Simulation summary

1. bare Cu(111), ordered monolayer of the sulfonic acid C10H5F17O3S (R-SO3H → RSO3* + ½ H2, R = 1H,1H,2H,2H-perfluorodecyl), 3.64 molecules per nm², 2 per cell: rev-vdW-DF2 number of gauche defects in the tails 0 per cell, average number of bonds anchoring the adsorbate to the surface 2.5 per molecule, mean bonding distance between oxygen in the molecule and copper in the surface 2.09 Å